| Compound | Symmetry | Case | Method | Result |
|---|---|---|---|---|
| BaSrLi4 | Immm | - | r²SCAN | density of states within about 0.2 eV of the Fermi energy 0.703 states/eV per atom |
| rhombohedral yttrium scandium antimonide (YScSb₂) | R3̄m | - | HSE06 | density of states within about 0.2 eV of the Fermi energy 0.104 states/eV per atom |
| Ca2CuSi | Amm2 | - | LAK | density of states within about 0.2 eV of the Fermi energy 0.475 states/eV per atom; Fermi velocity averaged over the Fermi surface 4.144 10⁵ m/s |
| Nb3Mo5 | P-4m2 | - | HSE06 | density of states within about 0.2 eV of the Fermi energy 0.441 states/eV per atom |
| ZrAuAg4 | P6/mmm | - | r²SCAN | density of states within about 0.2 eV of the Fermi energy 0.554 states/eV per atom |
| tetragonal intermetallic Hf₂CuRh | P4/mmm | - | HSE06 | density of states within about 0.2 eV of the Fermi energy 0.736 states/eV per atom; Fermi velocity averaged over the Fermi surface 3.932 10⁵ m/s |
| tetragonal vanadium nitride (V₄N₃) | I4/mmm | - | r²SCAN | density of states within about 0.2 eV of the Fermi energy 0.578 states/eV per atom |
| full-Heusler CrCo₂Al | - | (001)-plane biaxial strain: -1% | LDA | density of states within about 0.2 eV of the Fermi energy 1.074 states/eV per atom; Fermi velocity averaged over the Fermi surface 1.186 10⁵ m/s; near-E_F spin polarization 95.86 %; maximum local spin moment 1.391 μB |
| tetragonal intermetallic TiNbRu₂ | P4/mmm | - | HSE12 | density of states within about 0.2 eV of the Fermi energy 0.388 states/eV per atom; Fermi velocity averaged over the Fermi surface 6.079 10⁵ m/s; G_Hill 120.0 GPa; Young's modulus (Voigt–Reuss–Hill average) 312.1 GPa; c11 412.4 GPa; c12 196.4 GPa |
| Nb2Ru3In | P4/mmm | - | r²SCAN | density of states within about 0.2 eV of the Fermi energy 0.826 states/eV per atom; direction-averaged ω_p 3.306 eV; free-carrier plasma energy in the ab plane 3.978 eV; ω_p ∥ c 1.067 eV; ⟨ρλ⟩ (orientational average) 14.52 10⁻¹⁶ Ω m²; ρ_0λ within the basal plane 10.18 10⁻¹⁶ Ω m² |
| trigonal Sn₃TeSe₅ | P3m1 | - | LDA | density of states within about 0.2 eV of the Fermi energy 0.166 states/eV per atom |
| Ti3Co2In3 | P-62m | - | r²SCAN | density of states within about 0.2 eV of the Fermi energy 0.488 states/eV per atom |
| hexagonal intermetallic CuSnBi | P6₃mc | at 4 gigapascals | LAK | density of states within about 0.2 eV of the Fermi energy 0.358 states/eV per atom |
| Cu2AlBiO6 | R3 | - | rSCAN | density of states within about 0.2 eV of the Fermi energy 0.547 states/eV per atom; near-E_F spin polarization -97.53 %; maximum local spin moment 0.678 μB |
| cubic magnesium palladium telluride (MgPdTe) | F4̄3m | - | r²SCAN-L | density of states within about 0.2 eV of the Fermi energy 0.056 states/eV per atom |
| rhombohedral intermetallic Ca₂Pt₃Ag | R3̄m | - | GGA-PBEsol | density of states within about 0.2 eV of the Fermi energy 0.570 states/eV per atom; G_Hill 55.87 GPa; Young's modulus (Voigt–Reuss–Hill average) 146.3 GPa; c11 225.8 GPa; c12 91.33 GPa; c13 78.58 GPa |
| PdCuO2 | C2/m | on the lattice of PdAgO2 | SG4 | density of states within about 0.2 eV of the Fermi energy 0.328 states/eV per atom |
| rhombohedral Zr₃TaC₂N₂ | R3̄m | (0001)-plane biaxial strain: -1.5% | GGA-PBEsol | density of states within about 0.2 eV of the Fermi energy 0.294 states/eV per atom; strain energy per atom 9.001 meV/atom; ⟨σ_∥⟩ (tension positive) -8.286 GPa |
| orthorhombic intermetallic NiSn | Cmcm | - | HSE06 | density of states within about 0.2 eV of the Fermi energy 0.327 states/eV per atom; Fermi velocity averaged over the Fermi surface 8.940 10⁵ m/s |
| orthorhombic LaYCo₂Ge₂Si₄ | Amm2 | - | GAM | density of states within about 0.2 eV of the Fermi energy 0.348 states/eV per atom |
| hexagonal intermetallic Ti₂RuNiAl₂ | P6̄m2 | - | HSE06 | density of states within about 0.2 eV of the Fermi energy 0.501 states/eV per atom |
| Sc3Cu2 | I4/mmm | at 4 GPa | HSE06 | density of states within about 0.2 eV of the Fermi energy 0.796 states/eV per atom |
| monoclinic palladium gallium sulfide (PdGa₂S₄) | C2/m | - | rVV10+SOC | density of states within about 0.2 eV of the Fermi energy 0.460 states/eV per atom |
| antiperovskite Co₃ZnC | - | - | LDA (VWN) | density of states within about 0.2 eV of the Fermi energy 0.923 states/eV per atom; near-E_F spin polarization -40.62 %; maximum local spin moment 0.327 μB |